{"formula": "Ba3Sr3Sb2N2", "sg": "P63/mmc", "xc": "the Bethe-Salpeter equation for an X-ray absorption spectrum (on r2SCAN's bands)", "σ_abs at the first N K-edge XAS peak (BSE) [Mb]": 1.94}